Q: What does SevenNet-0 (machine-learned potential) give for SrPdPO6 in P312?
A: The C$_{44}$ is 34.06 GPa, the polycrystalline Poisson's ratio ν (Hill average) is 0.333, the longitudinal wave velocity of the polycrystalline aggregate is 5.705 km/s, the polycrystalline shear wave velocity is 2.853 km/s and the Debye temperature from elastic constants is 406.7 K.

Q: What does HISS give for Ti2Ni4ZnAl in P-3m1 (-3.6% uniaxial strain along [1-100], other dimensions held)?
A: The calculated VBM–CBM gap is 0.00 eV.